Simulation summary

| Crystal | System | Method | Remark | Result |
|---|---|---|---|---|
| SiO₂ (amorphous, 4.1 surface OH per nm²) | C atom (in C16H41HfN4; bonded to 2 H, N and C; C-N 1.45 Å, C-C 1.52 Å; one of 5 alike) of reacted Hf(NEt2)4 (turned into C16H41HfN4 (with H from the slab, on O)), surface concentration Γ = 0.34 nm⁻² | PBEsol ΔSCF on r2SCAN+rVV10 geometries | its lab check passed, but had no case like this; one small patch, and a learned potential made the glass; the surface is metastable, as it has a lower form; other products may be lower | C 1s BE (vs. E_vac of the adsorbate-free surface, one-point calibration to experiment) 290.62 eV |
| Mo(110)-(2×1) with 0.5 ML of O in threefold hollow sites | C atom (bonded to 3 H and C) of intact adsorbed BuNH2, surface concentration Γ = 0.89 nm⁻² | r2SCAN ΔSCF on r2SCAN+rVV10 geometries | its lab check passed, but had no case like this; the hole is probably overscreened in this small cell | C 1s core-level binding energy (CLBE, Fermi-level reference, aligned to one measured peak) 284.75 eV |
| (2×2)-O_fcc/Ir(111) at θ_O = 0.25 | C atom (in C2H5O; bonded to 2 H, O and C) of reacted Si(OEt)4 (split into C6H15O3Si (on Ir and O) and C2H5O (on Ir)), surface concentration Γ = 0.98 nm⁻² | PBEsol ΔSCF on r2SCAN+rVV10 geometries | its lab check passed, but had no case like this; other products may be lower | C 1s core-level binding energy (CLBE, Fermi-level reference, aligned to one measured peak) 284.79 eV |
| Ru(0001), with a quarter layer of O in hcp hollows (2×2) | C atom (bonded to 2 O and C) of intact adsorbed CF3COOH, coverage 0.99 per nm² | RPBE ΔSCF on r2SCAN+rVV10 geometries | its lab check passed, but had no case like this | C 1s core-level binding energy (CLBE, Fermi-level reference, aligned to one measured peak) 287.44 eV |
| H-terminated Si₀.₅Ge₀.₅(100)-(2×1) (one H per dimer atom) | C atom (in CF2; bonded to 2 F, and to Si and Ge of the surface) of reacted CF2 (inserted into a surface Ge-Si bond), surface concentration Γ = 0.82 nm⁻² | HSE06 ΔSCF on r2SCAN+rVV10 geometries | one random arrangement of the alloy; other products may be lower | C 1s BE (vs. E_vac of the adsorbate-free surface, one-point calibration to experiment) 292.24 eV |
| hydroxyl-covered (0001) face of alpha-Al₂O₃ bearing 15.3 bridged OH groups per square nanometre | C atom (in a molecule with no bond to the surface; bonded to 3 H and C) of intact adsorbed acetic acid, surface concentration Γ = 0.73 nm⁻² | r2SCAN ΔSCF on r2SCAN+rVV10 geometries | - | C 1s BE (vs. E_vac of the adsorbate-free surface, one-point calibration to experiment) 290.40 eV |
| gaseous ethanethiol (EtSH) | C atom (bonded to 3 H and C), isolated molecule | HSE06 ΔSCF on r2SCAN+rVV10 geometries | - | C 1s ionization potential (IP, relative to vacuum, aligned to one experimental line) 290.91 eV; XPS chemical shift of C 1s vs. C bonded to 4 H in CH₄(g) 0.07 eV |
| bare β-Si3N4(0001) | C atom (bonded to 3 H and C) of intact adsorbed EtSH, coverage 0.67 per nm² | HSE06 ΔSCF on r2SCAN+rVV10 geometries | its lab check passed, but had no case like this; the surface is metastable, as it has a lower form; at best metastable, as a reacted form is lower | C 1s BE (vs. E_vac of the adsorbate-free surface, one-point calibration to experiment) 290.95 eV |